Calculated properties

crystal & symmetry & theory & formation energy [eV/atom] \\
\hline
Ge$_{13}$Si$_4$ & Fd-3m & HSE06 hybrid DFT & 0.04 \\